{"formula": "Ho₂ZnS₂O₁₄Te₂", "sg": "P1̄, no. 2", "xc": "r2SCAN", "dimensionless Fröhlich coupling strength for electrons": 5.48, "conduction-band polaron binding energy [meV]": 325, "Frohlich coupling strength for holes": 7.82, "averaged LO-phonon energy E_LO [meV]": 55}
{"formula": "K2SrCdSb2", "sg": "Pmc21", "xc": "r²SCAN+rVV10 and r²SCAN", "dimensionless Fröhlich coupling strength for electrons": 0.500, "conduction-band polaron binding energy [meV]": 8.6, "polaron effective mass m*_p (electron) [m₀]": 0.14, "averaged LO-phonon energy E_LO [meV]": 17}
{"formula": "Ga₃Fe", "sg": "P4₂/mnm, no. 136", "xc": "r2SCAN", "dimensionless Fröhlich coupling strength for electrons": 0.402, "conduction-band polaron binding energy [meV]": 14, "polaron effective mass m*_p (electron) [m₀]": 1.1, "Frohlich coupling strength for holes": 0.601, "binding energy of the hole polaron [meV]": 21, "averaged LO-phonon energy E_LO [meV]": 34}
{"formula": "delafossite InCuO₂", "xc": "r2SCAN", "dimensionless Fröhlich coupling strength for electrons": 0.853, "conduction-band polaron binding energy [meV]": 52, "polaron effective mass m*_p (electron) [m₀]": 0.59, "Frohlich coupling strength for holes": 2.38, "binding energy of the hole polaron [meV]": 151, "polaron mass for holes [m₀]": 5.2}
{"formula": "Ruddlesden-Popper Sr2SnO4", "sg": "I4/mmm", "xc": "r2SCAN", "dimensionless Fröhlich coupling strength for electrons": 2.34, "conduction-band polaron binding energy [meV]": 123, "polaron effective mass m*_p (electron) [m₀]": 0.58, "Frohlich coupling strength for holes": 5.16, "binding energy of the hole polaron [meV]": 282, "averaged LO-phonon energy E_LO [meV]": 51}
{"formula": "antifluorite Li₂Se", "xc": "r2SCAN", "dimensionless Fröhlich coupling strength for electrons": 1.22, "conduction-band polaron binding energy [meV]": 60, "polaron effective mass m*_p (electron) [m₀]": 0.47, "Frohlich coupling strength for holes": 2.07, "binding energy of the hole polaron [meV]": 102, "polaron mass for holes [m₀]": 1.7}
{"formula": "MgSiO₃ ilmenite", "xc": "r2SCAN", "dimensionless Fröhlich coupling strength for electrons": 1.68, "conduction-band polaron binding energy [meV]": 175, "polaron effective mass m*_p (electron) [m₀]": 0.56, "averaged LO-phonon energy E_LO [meV]": 102}
{"formula": "Sr₄NF₅", "sg": "Immm, no. 71", "xc": "r2SCAN", "dimensionless Fröhlich coupling strength for electrons": 3.02, "conduction-band polaron binding energy [meV]": 146, "polaron effective mass m*_p (electron) [m₀]": 0.91, "Frohlich coupling strength for holes": 13.6, "averaged LO-phonon energy E_LO [meV]": 46}
{"formula": "BeNa₂GeO₄", "sg": "P2₁/c, no. 14", "xc": "r2SCAN", "dimensionless Fröhlich coupling strength for electrons": 2.25, "conduction-band polaron binding energy [meV]": 153, "polaron effective mass m*_p (electron) [m₀]": 0.69, "averaged LO-phonon energy E_LO [meV]": 66}
{"formula": "BiCa₂Sr₂SbO", "sg": "I4mm, no. 107", "xc": "r²SCAN+rVV10 and r²SCAN", "dimensionless Fröhlich coupling strength for electrons": 0.843, "conduction-band polaron binding energy [meV]": 22, "polaron effective mass m*_p (electron) [m₀]": 0.25, "Frohlich coupling strength for holes": 1.09, "binding energy of the hole polaron [meV]": 29, "polaron mass for holes [m₀]": 0.46}
{"formula": "SnZnMgF₆", "sg": "P312, no. 149", "xc": "r2SCAN", "dimensionless Fröhlich coupling strength for electrons": 4.62, "conduction-band polaron binding energy [meV]": 220, "polaron effective mass m*_p (electron) [m₀]": 2.0, "Frohlich coupling strength for holes": 6.47, "averaged LO-phonon energy E_LO [meV]": 44}
{"formula": "CaB5O7F3", "sg": "Cmc21", "xc": "r2SCAN", "dimensionless Fröhlich coupling strength for electrons": 2.70, "conduction-band polaron binding energy [meV]": 222, "polaron effective mass m*_p (electron) [m₀]": 1.1, "Frohlich coupling strength for holes": 6.49, "averaged LO-phonon energy E_LO [meV]": 79}